First-principles data

B-Nb2O5 (space group C2/c), Au on Nb's site by DFT-r2SCAN => shortest Au–O bond length, q = +4 1.91 Å, distance of the Au atom from the lattice site, charge +4 0.34 Å, shortest Au–O bond length, q = +3 1.96 Å, distance of the Au atom from the lattice site, charge +3 0.31 Å, shortest Au–O bond length, q = -2 1.96 Å, distance of the Au atom from the lattice site, charge -2 0.17 Å